WTaAl6 (C2/m)
functional: PBE
energy of formation: -0.22 eV per atom

Mg2SnCdO4 (P4/mmm)
functional: PBEsol
energy of formation: -1.65 eV per atom

Cu4In3AlO8 (P2/m)
functional: LDA
remark: doubtful: it includes the strain energy of another functional's geometry
energy of formation: -1.55 eV per atom

CuAlC2O6 (R-3)
functional: PBE
remark: doubtful: it includes the strain energy of another functional's geometry
energy of formation: -1.55 eV per atom

Sr2RuSnO6 (I4/m)
functional: SevenNet-0 (machine-learned potential)
energy of formation: -1.98 eV per atom

BaSrIrO4 (I4mm)
functional: PBEsol
energy of formation: -2.03 eV per atom

Zn3In2S6 (P3m1)
functional: PBE+D3
remark: doubtful: it includes the strain energy of another functional's geometry
energy of formation: -0.76 eV per atom

In2ZnF4 (I4/mmm)
functional: PBEsol
energy of formation: -1.85 eV per atom

AgIn2 (I4/mmm), initialized in the I4/mmm phase
functional: PBE
energy of formation: 0.01 eV per atom

Ge3Sc2Se3Te3 (C2/m)
functional: SevenNet-l3i5 (machine-learned potential)
energy of formation: -0.69 eV per atom

W2Zr2S5Se3 (P3m1)
functional: PBE+D3(BJ)
energy of formation: -1.03 eV per atom

NbMoAl10 (P312)
functional: PBEsol
energy of formation: -0.23 eV per atom

Mg2SnO3 (Immm)
functional: SevenNet-l3i5 (machine-learned potential)
energy of formation: -1.91 eV per atom

Ti2Pt2GeSi (Pmn21)
functional: r2SCAN
energy of formation: -0.96 eV per atom

HZO (P21/c)
functional: LAK
remark: doubtful: it includes the strain energy of another functional's geometry
energy of formation: -3.85 eV per atom

antimony(III) telluride (Pnma)
functional: r2SCAN+D3(BJ)
remark: doubtful: it includes the strain energy of another functional's geometry
energy of formation: -0.09 eV per atom
measured: Sb2Te3 (rhombohedral, R-3m): formation enthalpy = -56.5 kJ/mol (298 K)

Sn3Se2Te4 (P3m1)
functional: PBE+D3(BJ)
energy of formation: -0.19 eV per atom

NaW3O9 (P6/mmm)
functional: PBE
energy of formation: -2.13 eV per atom

CdSiH3F3 (Pmmm)
functional: SevenNet-l3i5 (machine-learned potential)
energy of formation: -1.19 eV per atom

Ni2GeSi (Pmc21)
functional: PBE
energy of formation: -0.39 eV per atom

MgZnO2 (Cm), Cm ordered phase, 44% dissimilar pairs
functional: MACE-MPA-0 (machine-learned potential)
energy of formation: -2.17 eV per atom

antiperovskite La3AlN (Pm-3m)
functional: PBEsol
energy of formation: -0.81 eV per atom

Ba3HfZrO7 (I4mm)
functional: PBEsol
energy of formation: -3.31 eV per atom

SnGe (R-3m)
functional: rSCAN
remark: doubtful: it includes the strain energy of another functional's geometry
energy of formation: 0.14 eV per atom

MgCu2Te2 (P-4m2)
functional: LDA
energy of formation: -0.22 eV per atom

NbVO4 (I41md)
functional: r2SCAN
remark: doubtful: it includes the strain energy of another functional's geometry
energy of formation: -2.74 eV per atom

C15 TaV2 (Fd-3m)
functional: r2SCAN+SOC
energy of formation: -0.13 eV per atom

GaSbAs2 (R3m)
functional: PBE
remark: doubtful: it includes the strain energy of another functional's geometry
energy of formation: 0.06 eV per atom

β-germanium nitride (P63/m)
functional: MS2
remark: doubtful: it includes the strain energy of another functional's geometry
energy of formation: -0.07 eV per atom
measured: Ge3N4 (phase not stated): formation enthalpy = -61.9 kJ/mol, or -0.0917 eV/atom (298 K)

MgPbSn2O6 (P4/mmm)
functional: TPSS
remark: doubtful: it includes the strain energy of another functional's geometry
energy of formation: -1.55 eV per atom

TiAl2NbCo8 (P3m1)
functional: PBEsol
energy of formation: -0.32 eV per atom

SrAl2HfO6 (P4/mmm)
functional: PBEsol
energy of formation: -2.98 eV per atom